Calculated properties

SnSi2Ge3 (I-4m2); PBE; elastic stiffness c44 53.19 GPa